Task: estimate the DFT-r2SCAN result for the (1 0 0) face of orthorhombic Rb2PtTe2 (rubidium platinum telluride) (Immm, orthorhombic) (8.0 Å thin film).
Answer: γ_surf 0.70 J m⁻²

Q: What does PET-OMat-S (machine-learned potential) give for the (0 0 1) face of copper molybdate-III (17.4 Å thin film) (remark: not the ground state)?
A: The γ_surf is 0.26 J m⁻².

Q: What does EAM (force field) give for the (1 0 0) face of orthorhombic Ag7Cu intermetallic (Cmmm, orthorhombic) (11.7 Å thin film)?
A: The γ_surf is 1.05 J m⁻².

Task: estimate the vdW-DF result for the (1 0 0) face of tetragonal SrPdAgAs2 (strontium palladium silver arsenide) (P4/nmm, tetragonal) (6.6 Å thin film) (remark: doubtful: it includes the strain energy of another functional's geometry).
Answer: γ_surf 0.78 J m⁻²

Task: estimate the MACE-MPA-0 (machine-learned potential) result for the (1 0 1) face of tetragonal Fe4CoSi (iron cobalt silicide) (P4/mmm, tetragonal) (10.6 Å thin film).
Answer: γ_surf 2.63 J m⁻²

Task: estimate the DFT-PBEsol result for the (11-20) face of rhombohedral NiAgF2 (nickel silver fluoride) (R-3m, rhombohedral) (7.3 Å thin film).
Answer: γ_surf 0.64 J m⁻²

Task: estimate the HSE03 result for the (0 0 1) face of orthorhombic ZrTa5Mo6 intermetallic (Immm, orthorhombic) (20.4 Å thin film) (remark: doubtful: it includes the strain energy of another functional's geometry).
Answer: γ_surf 2.91 J m⁻²

Q: What does DFT-PBEsol give for the (1 1 0) face of monoclinic Ta2SnO6 (tantalum tin oxide) (C2/m, monoclinic) (10.6 Å thin film)?
A: The γ_surf is 0.59 J m⁻².

Task: estimate the PET-OMat-S (machine-learned potential) result for the (1 0 0) face of monoclinic Pb4STe3 (C2/m, monoclinic) (21.8 Å thin film).
Answer: γ_surf 0.35 J m⁻²

Task: estimate the vdW-DF3-opt2 result for the (1 0 0) face of tetragonal MgPt2Al intermetallic (I4/mmm, tetragonal) (8.2 Å thin film) (remark: doubtful: it includes the strain energy of another functional's geometry).
Answer: γ_surf 1.57 J m⁻²

Q: What does r2SCAN+SOC give for the (1 1 0) face of tetragonal ZrPd4Zn5 intermetallic (P4/mmm, tetragonal) (4.3 Å thin film) (remark: doubtful: it includes the strain energy of another functional's geometry)?
A: The γ_surf is 1.38 J m⁻².

Task: estimate the DFT-PBEsol result for the (010) surface of SiGeO4 (Cmmm) (12.3 Å film).
Answer: γ_surf 1.12 J m⁻²

Task: estimate the r2SCAN+SOC result for the (1 1 0) face of tetragonal CrTaC2 (chromium tantalum carbide) (P4/mmm, tetragonal) (8.6 Å thin film) (remark: doubtful: it includes the strain energy of another functional's geometry).
Answer: γ_surf 1.77 J m⁻²

Task: estimate the PET-OMAD-S (machine-learned potential) result for the (1 1 0) face of tetragonal Sc3RhGa2 intermetallic (P4/mmm, tetragonal) (4.6 Å thin film).
Answer: γ_surf 1.37 J m⁻²

Task: estimate the HSEsol result for the (0 0 1) face of tetragonal CrCu8 intermetallic (I4/mmm, tetragonal) (5.4 Å thin film) (remark: doubtful: it includes the strain energy of another functional's geometry).
Answer: γ_surf 1.59 J m⁻²

Q: What does vdW-DF2 give for the (10-10) surface of Mg3Y3PdCu2 (P-62m) (12.8 Å film) (remark: doubtful: it includes the strain energy of another functional's geometry)?
A: The γ_surf is 1.18 J m⁻².